Calculated properties

- Sc2Si (P63/mmc): DFT-LDA density of states within about 0.2 eV of the Fermi energy 1.342 states/eV per atom